DFT results

| Formula | Symmetry | System | Theory | Remark | Result | measured |
|---|---|---|---|---|---|---|
| m-hafnium(IV) oxide | - | complex of a vacant O site and a Sn atom occupying a Hf lattice site (Va_O–Sn_Hf), charge +1, spin 1/2, on the O site with 3 Hf at a mean 2.08 Å, about C1 symmetry, nucleus: O with 3 Hf at 2.12 to 2.23 Å and 1 Sn at 2.27 Å, 2.27 Å from the atom with the most spin | PBEsol on HSE06 geometries | this charge is never the stable one | isotropic ¹⁷O hyperfine coupling a -33.9 MHz; axial ¹⁷O hyperfine coupling b (A∥ = a + 2b) -6.76 MHz; quadrupole coupling eQVzz/h of ¹⁷O -2.02 MHz; net spin on the atom (in its Voronoi cell) 0.055 electrons | - |
| gas-phase ion-pair formation e⁻ + TiF2(NMe2) → TiF2⁺ + NMe2⁻ + e⁻ | - | - | ωB97M-V//ωB97X-D3(BJ) | not checked against measurements | thermochemical threshold energy at 0 K 10.97 eV | - |
| elemental silicon | - | Ru interstitial (Ruᵢ), charge -1, spin 1/2, about D2d symmetry, nucleus: Si with 4 Si at 2.35 to 2.38 Å and 1 Ru at 2.68 Å, 2.68 Å from the atom with the most spin, mean of 2 alike | DD-PBE0 on HSE06 geometries | the isotropic part lacks core polarization | isotropic ²⁹Si hyperfine coupling a -1.82 MHz; axial ²⁹Si hyperfine coupling b (A∥ = a + 2b) -0.29 MHz | - |
| Mo (110), bare | - | reaction MoOCl4 → MoOCl3* + Cl* at a full inhibitor layer of 3-hexyne (bound by hexyne → C6H9* + ½ H2; 3.3 per nm²), lateral cell area 1.54 nm², under 10 Pa of gas | transition-state theory on r2SCAN+rVV10 | not checked against measurements; a product has no bond to the surface, and might desorb; the adsorbed precursor is ionized, so this holds only at about one per cell; the product can fall back, so it assumes a further step that takes 1 s; with estimated vibrations | log10 of the net rate per site in s⁻¹, ignoring competing reactions (250 °C) 4.2; log10 of the net rate per site in s⁻¹, ignoring competing reactions (400 °C) 2.5; log10 of the net rate per site in s⁻¹, ignoring competing reactions (550 °C) -0.4 | - |
| rock salt scandium(III) nitride | Fm-3m | - | rev-vdW-DF2 | not checked against measurements | energy of formation -2.11 eV per atom | formation enthalpy -313.8 kJ/mol (cubic, 298 K) |
| N-doped amorphous Ga-Zn-O (one N_O, Ga:Zn = 1:2) | - | charge +1, as N bonded to an O, with O bonded to Zn at 1.97 Å, Zn at 2.24 Å, and N bonded to Zn at 1.91 Å, Ga at 1.93 Å, Zn at 2.01 Å | r²SCAN | a learned potential made the glass; the holes would rather be in the valence band | O-N bond length 1.534 Å; highest harmonic wavenumber of the defect's atoms, with the host held 740 cm-1; Bader charge of that O -0.85 e; Bader charge of that N -0.92 e | - |
| bare (111)-oriented iridium surface | - | surface Ir atom (bonded to 9 Ir, and to Cl of the adsorbate; level with the adsorbate-free surface's top heavy atom; one of 4 alike) beside reacted SiCl4 (split into Cl3Si (on Ir) and Cl (on Ir)), coverage 0.98 × 10¹⁴ cm⁻² | r2SCAN ΔSCF on r2SCAN+rVV10 geometries | its lab check passed, but had no case like this; other products may be lower | core-level Ir 4f7/2 binding energy (from the Fermi level, calibrated to one measured line) 60.44 eV; core-level Ir 4f7/2 binding-energy shift (relative to the substrate's own line) -0.37 eV; initial-state part of the Ir 4f7/2 shift (relative to the substrate's own line) -0.36 eV; final-state (screening) part of the Ir 4f7/2 shift (relative to the substrate's own line) -0.01 eV | - |
| aluminium nitride | - | C interstitial (Cᵢ), charge 0, spin 1, about Cs symmetry, nucleus: Al with 3 N at 1.86 to 1.87 Å and 1 C at 1.91 Å, 1.91 Å from the atom with the most spin, mean of 2 alike | r2SCAN on HSE06 geometries | the ground state is unsure; the isotropic part lacks core polarization | isotropic ²⁷Al hyperfine coupling a 77.2 MHz; axial ²⁷Al hyperfine coupling b (A∥ = a + 2b) 7.83 MHz | - |
| In-Zn-O in the amorphous phase (In:Zn at. ratio 1:5) | - | O atom (bonded to 4 Zn; 3.02 Å from the defect) at an O vacancy (charge 0; the missing O was bonded to 1 In and 4 Zn; nearest metals Zn at 1.7 Å, Zn at 1.7 Å, In at 2.3 Å, Zn at 2.3 Å and Zn at 2.4 Å) | r²SCAN | not checked against measurements; a learned potential made the glass; it may ionize in a larger cell; with the core hole its sign may differ | initial-state O 1s binding-energy shift (relative to its element's mean in the defect-free film) -0.01 eV; initial-state O 1s binding-energy shift (relative to the same atom without the defect) -0.11 eV | - |
| carbon-doped oxide (SiCOH) with one CH3 per Si (amorphous Si₂₂C₂₂O₃₃H₆₆ model) | - | reaction Si-O + HF → Si-F + H-O of one molecule with one Si-O bond, single typical site: bond length 1.63 Å, Si under attack with 3 O and 1 C neighbors, departing O with 2 Si neighbors and a bond angle of 133° | r2SCAN+rVV10 | barely checked against measurements; the glass is a bond-switching model; probably about 0.2 eV too low, to judge by coupled cluster on molecules | transition-state energy (relative to the free gas and the empty glass) 0.87 eV; activation barrier (from the molecule's lowest state beside the bond) 1.16 eV | - |
| amorphous indium gallium zinc oxide with an atomic ratio of In:Ga:Zn = 2:2:1 | - | In atom (bonded to 6 O at 2.07 to 2.39 Å), no defects, quench #1 | r²SCAN | such values missed their lab check, which had only other elements; a learned potential made the glass; the sign means little, as η is near 1 | quadrupole coupling C_Q of ¹¹⁵In -278 MHz; field-gradient asymmetry η 0.94 | - |
| bare amorphous InGaZnO4 | - | C atom (bonded to 3 H and Si; C-Si 1.86 Å; one of 5 alike) of intact adsorbed SiMe3(NHSiMe3), coverage 0.86 per nm² | HSE06 ΔSCF on r2SCAN+rVV10 geometries | its lab check passed, but had no case like this; one small patch, and a learned potential made the glass; a bond of the surface opens | core-level C 1s binding energy (from the vacuum level of the adsorbate-free surface, calibrated to one measured line) 290.02 eV | - |